Computed values

wurtzite GaN (P63mc), Mn on Ga's site next to a vacancy of N, charge 0, spin 5/2, about Cs symmetry, nucleus: Ga with 4 N at 1.92 to 1.97 Å, 3.25 Å from the atom with the most spin, mean of 2 alike | HSE06 hybrid DFT (remark: the isotropic part lacks core polarization) | principal ⁶⁹Ga hyperfine value (smallest in size): 6.94 MHz | principal ⁶⁹Ga hyperfine value (middle in size): 7.49 MHz | principal ⁶⁹Ga hyperfine value (largest in size): 9.22 MHz
monoclinic Ga₂O₃, pair made of a Ca-on-Ga substitution and a Cl-on-O substitution, charge +1, spin 1/2, on the O site with 3 Ga at a mean 1.91 Å and the Ga site with 6 O at a mean 2.00 Å, about C1 symmetry, nucleus: Ga with 4 O at 1.83 to 1.87 Å, 4.32 Å from the atom with the most spin | HSE06 hybrid DFT (remark: the isotropic part lacks core polarization) | principal ⁶⁹Ga hyperfine value (smallest in size): -2.51 MHz | principal ⁶⁹Ga hyperfine value (middle in size): -6.60 MHz | principal ⁶⁹Ga hyperfine value (largest in size): -7.10 MHz
bixbyite In₂O₃ (Ia3̄), pair made of a Ga-on-In substitution and a N-on-O substitution, charge 0, spin 1/2, on the In site with 6 O at a mean 2.19 Å, about C1 symmetry, nucleus: Ga with 4 O at 1.97 to 2.25 Å and 1 N at 2.00 Å, part of the defect, 2.0 Å from the atom with the most spin | HSE06 hybrid DFT (remark: the isotropic part lacks core polarization) | principal ⁶⁹Ga hyperfine value (smallest in size): -118 MHz | principal ⁶⁹Ga hyperfine value (middle in size): -119 MHz | principal ⁶⁹Ga hyperfine value (largest in size): -123 MHz
wurtzite AlN (P6₃mc), pair made of a B-on-Al substitution and a Ga-on-Al substitution, charge +1, spin 1/2, about C1 symmetry, nucleus: Ga with 4 N at 1.93 to 2.04 Å, part of the defect, 3.74 Å from the atom with the most spin | HSE06 hybrid DFT (remark: the isotropic part lacks core polarization) | principal ⁶⁹Ga hyperfine value (smallest in size): -0.19 MHz | principal ⁶⁹Ga hyperfine value (middle in size): -1.19 MHz | principal ⁶⁹Ga hyperfine value (largest in size): -1.28 MHz
zincblende GaAs (F4̄3m), pair made of a Mg-on-Ga substitution and the As vacancy, charge +1, spin 1/2, about C3v symmetry, nucleus: Ga with 4 As at 2.47 to 2.49 Å, 3.82 Å from the atom with the most spin, mean of 3 alike | HSE06 hybrid DFT (remark: this charge is never the stable one; not fully relaxed; the isotropic part lacks core polarization) | principal ⁶⁹Ga hyperfine value (smallest in size): 12.9 MHz | principal ⁶⁹Ga hyperfine value (middle in size): 13.3 MHz | principal ⁶⁹Ga hyperfine value (largest in size): 17.4 MHz